silicon (100)-(2×1) surface passivated with one NH<sub>2</sub> and one H per dimer, NH<sub>2</sub> groups in a line on one side of the dimer row, reaction N-H* + SiMe3(NMe2) → N-SiMe3* + HNMe2 (first ligand exchange), 1.18 nm² cell by RPBE//r2SCAN+rVV10 (remark: not checked against measurements) → E<sub>ads</sub> before reaction (negative = bound) 0.18 eV, reaction energy with both reactants and products at infinite separation 0.16 eV, reaction energy from separated reactants to adsorbed products, before desorption 0.32 eV, desorption energy of the gas-phase product -0.16 eV
α-cristobalite SiO2(101) with 4.9 single silanols per nm², reaction O-InMe2* + O3 → O-InMe(OOOMe)* (oxidant's insertion; following O-H* + InMe3 → O-InMe2* + CH4; the grafted In is bonded to one O and one OH of the surface), 1.63 nm² cell by rev-vdW-DF2//r2SCAN+rVV10 (remark: not checked against measurements; the surface has already gained unpaired spins) → E<sub>ads</sub> before reaction (negative = bound) -0.25 eV